crystal; symmetry; theory; bandgap pressure coefficient αP [meV/GPa]; theoretical change in band gap per unit volumetric strain [eV]; theoretical aV (lowest direct gap) [eV]; K [GPa]
Na4Ge2Te5; P-1; r2SCAN+rVV10; -64.7; 1.29; 1.03; 20.0
rhombohedral CrTi3(PO4)6; R3, no. 146; r²SCAN; 26.2; -1.43; -1.41; 54.7